Simulation summary

| crystal | symmetry | case | method | mean NN distance [Å] | mean bond length between the Ti site and its 16 nearest neighbours [Å] |
|---|---|---|---|---|---|
| Ti2Cu3Ga | R-3m | constrained to the Sc2Cu3Ga lattice | DFT-r2SCAN | 2.666 | 2.999 |